| Formula | Space group | Functional | Density of electronic states g(E) within roughly 0.4 eV on either side of the Fermi level [states/eV per atom] |
|---|---|---|---|
| AuMg<sub>3</sub>Zn<sub>2</sub> | P4/mmm, no. 123 | DFT (LDA) | 0.284 |